Bismuth replacing selenium (Bi_Se) (next to 3 Ta) in HfTaS2Se2 (space group Cm) (1 in every 12 substituted) was studied in r²SCAN+D3(BJ), where its density of electronic states g(E) within roughly 0.4 eV on either side of the Fermi level equals 0.327 states/eV per atom.
Within HSE06, Ni3ZnC (space group Pm-3m) is found to have a density of electronic states g(E) within roughly 0.4 eV on either side of the Fermi level of 0.530 states/eV per atom.
Within vdW-DF3-opt2, V substituting for W (next to 8 W) in Ta4W5 (space group I4/mmm) (1 in 15) is found to have a density of electronic states g(E) within roughly 0.4 eV on either side of the Fermi level of 0.730 states/eV per atom.
A (11-20)-oriented surface of Co2Ni7 (space group P-31m) (4.2 Å slab) was studied in PBEsol, where its surface energy σ equals 2.72 J m-2.
A neutral manganese vacancy (V_Mn) in TiMnFe4 (space group F-43m) (supercell of 24 atoms) was studied in TM (remark: doubtful), where its density of electronic states g(E) within roughly 0.4 eV on either side of the Fermi level equals 0.863 states/eV per atom, its spin polarization ratio near the Fermi energy equals 13.58 %, its total magnetic moment per cell equals 34.99 μ_B and its largest single-site spin moment (m_max) equals 3.310 μ_B.
Cadmium replacing silver (Cd_Ag) in Ag3Sn (space group Pm-3m) (1 in every 24 substituted) was studied in r²SCAN, where its ΔE_sub equals -0.03 eV.
AgAlSiSe4 (space group I-4) was studied in HSE06, where its computed maximum bandgap in the neighbourhood of the Fermi energy equals 2.871 eV and its computed energy gap between occupied and unoccupied states equals 2.871 eV.
Pt substituting for Fe (14-fold site) in Fe4Al3B2 (space group P4/mmm) (1 in 16) was studied in HSE06, where its ΔE_sub equals -1.63 eV.
Within r²SCAN, neutral antisite indium on the arsenic sublattice (In_As) (site 2 of 3) in In7As3Sb4 (space group Cm) (42-atom cell, μi = μi(pure element)) (remark: doubtful) is found to have an E_f of 1.84 eV.
A 2D sheet of ZrSn2S2Se4 (space group C2/m) (1L) was studied in HISS, where its computed smallest valence-to-conduction band gap at the same k-point equals 1.897 eV.
Within r²SCAN, a (11-20)-oriented surface of PdNi (space group P3m1) (7.9 Å slab) is found to have an electron work function of 4.54 eV.
Tin replacing tantalum (Sn_Ta) in Mg2TaN3 (space group C2/m) (1 in every 6 substituted) was studied in HSE06 (remark: doubtful: it includes the strain energy of another functional's geometry), where its ΔE_sub equals 6.54 eV.
Ca5Zn2Al (space group Fmmm) was studied in HSE06, where its density of electronic states g(E) within roughly 0.4 eV on either side of the Fermi level equals 0.601 states/eV per atom.
Within HSE06, Au substituting for Ni (site 3 of 3) in PtNi3O6 (space group R3) (1 in 12) is found to have a computed maximum bandgap in the neighbourhood of the Fermi energy of 1.671 eV, a computed energy gap between occupied and unoccupied states of 1.671 eV, a total magnetic moment per cell of 1 μ_B and a largest single-site spin moment (m_max) of 1.735 μ_B.
A neutral arsenic vacancy (V_As) (next to 3 Ga and 1 In) in In2Ga3As3Sb2 (space group Cm) (30-atom cell, μi = μi(pure element)) was studied in MS-PBEl (remark: doubtful: it includes the strain energy of another functional's geometry), where its E_f equals 2.48 eV.
Cadmium replacing germanium (Cd_Ge) in Hf3Ge2 (space group P4/mbm) (1 in every 12 substituted) was studied in r²SCAN, where its ΔE_sub equals 2.45 eV.